Formula & Symmetry & System & Method & Surface energy [J/m2] \\
\hline
orthorhombic Cs2PdS2 (110) surface & Cmc21 & 10.6 Å thin film & HSE06 hybrid DFT & 0.5 \\
hexagonal Ca6PdBi2 (10-10) surface & P-62m & 21.7 Å thin film & DFT (PBEsol) & 0.6 \\